Simulation summary

Q: What does DFT-r2SCAN give for Zr2Fe3Sn (P63/mmc)?
A: The zz component of the Sn electric-field-gradient tensor in its principal axis system is -2.19 ×10²¹ V/m² and the quadrupole asymmetry parameter for tin is 0.00.